Calculated properties

Ca3MgS2O2 [Cmmm] | MACE-MPA-0 (machine-learned potential) (remark: doubtful: the cell and its end members may not have kept one structure) | energy of mixing from Ca3MgO4 and Ca3MgS4 in the Cmmm structure 263.2 meV/atom